Calculated properties

When a gain peak (mostly the C-H stretch of CH bonded to two C) in the infrared difference spectrum (after less before, reacting groups only, field normal to the surface, 20 cm-1 line width) of the step O-H* + SiPh(OMe)3 → O-SiPh(OMe)2* + MeOH on hydroxylated α-Al₂O₃(0001) surface with 15.3 bridging OH groups per nm² (cell covering 1.4 square nanometres) is calculated with r²SCAN+rVV10 (remark: not checked against measurements; the product may have lower forms), the infrared intensity gained (per cell, as that of one line of the same height) is 3.5 km/mol.

We ran r²SCAN+rVV10 on a gain peak (mostly the C-O stretch of CO bonded to Ru; the higher in wavenumber of 2 such) in the infrared difference spectrum (after less before, reacting groups only, field normal to the surface, 20 cm-1 line width) of the step O-Ru(C5H5)(CO)2* + H2O → O-Ru(OH)(CO)2* + CpH (earlier: RuCpEt(CO)2 binds at O-H and loses Et as C2H6) on α-cristobalite SiO₂(101) with a single-silanol density of 4.9 nm⁻² (cell covering 1.6 square nanometres) (remark: not checked against measurements; the product may have lower forms) and found that its infrared intensity gained (per cell, as that of one line of the same height) is 200 km/mol.

When a gain peak (mostly the C-H stretch of CH3 bonded to N; the higher in wavenumber of 2 such) in the infrared difference spectrum (after less before, reacting groups only, field normal to the surface, 20 cm-1 line width) of the step O-H* + Hf(NMe2)4 → O-Hf(NMe2)3* + HNMe2 on AlN(10-10), with one OH on each top Al and one H on each top N (0.9 nm² cell) is calculated with r²SCAN+rVV10 (remark: not checked against measurements; noisy force constants; the product may have lower forms), the infrared intensity gained (per cell, as that of one line of the same height) is 2.3 km/mol.

When a gain peak (mostly the umbrella of CH3 bonded to Si; the higher in wavenumber of 2 such) in the infrared difference spectrum (after less before, reacting groups only, field normal to the surface, 20 cm-1 line width) of the step O-H* + SiMe3(NMe2) → O-SiMe3* + HNMe2 on hydroxylated (111) facet of bixbyite-structured Y₂O₃ with 3.1 bridged OH groups/nm² (cell covering 1.9 square nanometres) is calculated with r²SCAN+rVV10 (remark: not checked against measurements; the product may have lower forms), the infrared intensity gained (per cell, as that of one line of the same height) is 10 km/mol.